Simulation summary

HSE06 (relaxed in HSE06) predicts that interstitial Cl in amorphous In-Ga-Zn-O with an In:Ga:Zn atomic ratio of 1:2:1 (site where the -1 charge state is a chloride anion, Cl coordinated to one Ga at 2.32 Å and two Zn at 2.70 and 2.79 Å, E_F at the conduction band edge, with respect to 1/2 Cl2) (remark: a learned potential made the glass; not checked against measurements; one site in one model) has a defect formation energy E^f[X^q] for q = -1 of -0.66 eV.